At the BEEF-vdW level, Nb2GaB [P63/mmc] shows an average volume per atom of 15 Å^3/atom.
At the TPSS level, a (100)-oriented orthorhombic Pb$_{2}$SnS$_{3}$ surface [Immm] (6.2 Å film) shows an electron work function of 4.2 eV.
According to HSE03, a (11$\bar{2}$0)-oriented rhombohedral MgCd$_{2}$Zn$_{2}$Se$_{5}$ surface [R3m] (6.2 Å film) has a theoretical band gap of 2.5 eV.
At the r2SCAN+D3(BJ)-ATM level, orthorhombic Rb$_{2}$AuBi [Cmcm] shows a theoretical largest spacing between adjacent energy levels near the Fermi level of 1.271 eV and a theoretical energy gap between occupied and unoccupied states of 1.271 eV.
At the Stillinger-Weber (force field) level, monoclinic Cd$_{4}$ZnHg$_{3}$Se$_{4}$Te$_{4}$ [Cm] shows an isotropic shear modulus μ (Hill approximation) of 19.63 GPa, a modulus of elasticity (Hill average) of 51.77 GPa, a highest Gamma-point phonon wavenumber of the calculated cell of 283.6 cm-1, an excess enthalpy over a mechanical mixture of R3m CdZnSeTe and R3m CdHgSeTe of -0.742 meV per atom, a ν$_{VRH}$ of 0.319 and a polycrystalline longitudinal elastic wave velocity v$_{l}$ of 3.318 km s⁻¹.
According to PET-OMat-S (machine-learned potential), orthorhombic ZrV$_{3}$Mo$_{2}$Ge$_{4}$ [Amm2] has an average volume per atom of 16 Å^3/atom.
According to HSE, the (0001) surface of hcp Ca [P63/mmc] (19.2 Å film) has a DOS near E$_{F}$ (about ±0.2 eV) of 1.053 states/eV per atom.
According to r²SCAN, Si substituting for Ge in FeAl6Ge2 [P31m] (1 in 12) has a substitutional energy of -0.1 eV.
According to mBEEF, a sheet of rhombohedral CrCl3 [R-3] (1 layer) has an ionisation energy of 7.8 eV.
According to r²SCAN, a (10$\bar{1}$0)-oriented hexagonal Ti$_{2}$NSb surface [P6$_{3}$/mmc] (13.9 Å film) has a surface energy σ of 2.0 J m-2.
At the GGA-PBEsol level, the (101) surface of Zr5NiZn4 [P4/mmm] (9.6 Å film) shows a surface energy σ of 2.0 J m-2.
According to HSE, a (11$\bar{2}$0)-oriented hexagonal RbZnP surface [P6$_{3}$/mmc] (6.1 Å film) has an ionisation energy of 4.1 eV.
At the optB88-vdW level, rhombohedral tantalum(IV) selenide (TaSe$_{2}$) [R$\bar{3}$m] shows a DOS near E$_{F}$ (about ±0.2 eV) of 0.612 states/eV per atom and an average v$_{F}$ of 4.390 10⁵ m/s.
At the PET-OMat-S (machine-learned potential) level, the $\mathrm{C_{i}}^{0}$ defect in tetragonal V$_{4}$MoAl [P4/mmm] (24-atom cell, from the pure elements) shows a defect formation enthalpy ΔH$_{f}$ of 0.2 eV.
At the DFT-LDA level, GaGe3C3N [Pm] shows an average volume per atom of 12 Å^3/atom.
At the PET-OMAD-S (machine-learned potential) level, monoclinic Y$_{6}$As$_{4}$PBi [C2/m] shows an isotropic shear modulus μ (Hill approximation) of 46.29 GPa, a modulus of elasticity (Hill average) of 115.3 GPa, a highest Gamma-point phonon wavenumber of the calculated cell of 296.5 cm-1, an excess enthalpy over a mechanical mixture of C2/m Y$_{6}$As$_{5}$Bi and C2/m Y$_{6}$P$_{5}$Bi of -1.097 meV per atom, a ν$_{VRH}$ of 0.245 and a polycrystalline longitudinal elastic wave velocity v$_{l}$ of 4.754 km s⁻¹.
According to TASK, Se5S3 [P1] (remark: doubtful) has a directional harmonic mean hole mass ⟨1/m$_{h}$*⟩⁻¹ of 0.332 m₀.
At the OFR2 level, a neutral Ni vacancy in Ta2V3Ni [R-3m] (24-atom cell, from the pure elements) (remark: doubtful: it includes the strain energy of another functional's geometry) shows a defect formation enthalpy ΔH$_{f}$ of 3.2 eV.
According to optB88-vdW, a (010)-oriented monoclinic HfNb$_{3}$C$_{2}$N$_{2}$ surface [Cm] (6.1 Å film) has an electron work function of 4.1 eV.
At the GGA-PBEsol level, the $\mathrm{V_{As}}^{0}$ defect in cubic uranium monoarsenide (UAs) [Pm$\bar{3}$m] (32-atom cell) shows a DOS near E$_{F}$ (about ±0.4 eV) of 2.357 states/eV per atom, a spin polarization ratio near the Fermi energy of 75.41 %, a total spin moment per cell of 44.55 μB and a largest local magnetic moment (spin contribution) of 2.261 μB.
At the GGA-PBEsol level, a (010)-oriented orthorhombic YNiGa surface [Pnma] (4.2 Å film) shows a DOS near E$_{F}$ (about ±0.2 eV) of 0.893 states/eV per atom.
At the r2SCAN+rVV10 level, the $\mathrm{F_{O}}$ defect (site 1 of 3) in gamma-trititanium pentaoxide (1 in 20) (remark: doubtful: the average over energy may be far from the value at the Fermi level itself, and can even change the other way) shows a DOS near E$_{F}$ (about ±0.4 eV) of 0.665 states/eV per atom.
At the r²SCAN level, the $\mathrm{V_{Ge}}^{0}$ defect (site 2 of 3) in monoclinic SnGe$_{3}$SeTe$_{3}$ [Pm] (32-atom cell, from the pure elements) shows a defect formation enthalpy ΔH$_{f}$ of 0.1 eV.
At the r2SCAN-L level, the $\mathrm{Ta_{Ti}}$ defect (site 1 of 3) in monoclinic Ti$_{5}$Ge [C2/m] (1 in 30) shows a DOS near E$_{F}$ (about ±0.4 eV) of 1.224 states/eV per atom.